Simulation summary

## lithium aluminum molybdate [P1̄]
r2SCAN meta-GGA results
isotropic average of the static dielectric tensor: 8.7
average polar optical phonon energy ħω_po: 76 meV
average phonon energy ⟨ħω⟩: 52 meV

## YAl₃N₄ [Cm]
r2SCAN meta-GGA results
isotropic average of the static dielectric tensor: 10.2
average polar optical phonon energy ħω_po: 94 meV
average phonon energy ⟨ħω⟩: 56 meV

## CaGe₂O₅ [Pbam]
r2SCAN meta-GGA results
isotropic average of the static dielectric tensor: 10.0
average polar optical phonon energy ħω_po: 81 meV
average phonon energy ⟨ħω⟩: 51 meV
expt.: CaGe2O5 (phase not stated): static permittivity = 10.9 (ceramic, at 10 GHz)

## CuPt-ordered In₂AsP
r2SCAN meta-GGA results
isotropic average of the static dielectric tensor: 14.0
average polar optical phonon energy ħω_po: 36 meV
average phonon energy ⟨ħω⟩: 22 meV

## high-pressure clinoenstatite (MgSiO3) [C2/c]
r2SCAN meta-GGA results
isotropic average of the static dielectric tensor: 7.2
average polar optical phonon energy ħω_po: 86 meV
average phonon energy ⟨ħω⟩: 62 meV
expt.: MgSiO3 (phase not stated): static permittivity = 6 (ceramic, at 1 MHz)

## corundum-type Mg₄Nb₂O₉
r2SCAN meta-GGA results
isotropic average of the static dielectric tensor: 13.2
average polar optical phonon energy ħω_po: 85 meV
average phonon energy ⟨ħω⟩: 48 meV
expt.: static permittivity = 11 (ceramic, at microwave frequency)

## Mg₂(BO₃)F [Pnma]
r2SCAN meta-GGA results
isotropic average of the static dielectric tensor: 7.1
average polar optical phonon energy ħω_po: 79 meV
average phonon energy ⟨ħω⟩: 61 meV

## BeSnP₂ [I4̄2d]
r2SCAN meta-GGA results
isotropic average of the static dielectric tensor: 11.8
average polar optical phonon energy ħω_po: 42 meV
average phonon energy ⟨ħω⟩: 38 meV

## MgZn₇O₈ [Cm]
r2SCAN meta-GGA results
isotropic average of the static dielectric tensor: 8.3
average polar optical phonon energy ħω_po: 72 meV
average phonon energy ⟨ħω⟩: 41 meV